compound	space group	case	method	result
FeBi2F8	C2/m	(010) surface, 11.0 Å film	GGA-PBEsol	surface energy σ 0.37 J m-2
RbGeFBr$_{2}$	P2$_{1}$/m, #11	V$_{\mathrm{Br}}$[0] center, 40-atom cell	HSE06 hybrid DFT	calculated widest DOS gap near the Fermi level E$_{F}$ 2.522 eV; calculated ε(lowest unoccupied) − ε(highest occupied) 1.720 eV; net magnetic moment of the simulation cell (spin only) 1 μB